{"compound": "MgBe3Se4", "space_group": "Amm2", "method": "r2SCAN+rVV10", "calculated band gap [eV]": 2.97}